Calculated properties

- BaFe2PAs (space group I4mm): PBE (remark: without LO-TO splitting) top zone-centre optical mode 400 cm⁻¹
- SnZnSe2 (space group R3m): PBE+D3(BJ) (remark: without LO-TO splitting) top zone-centre optical mode 241 cm⁻¹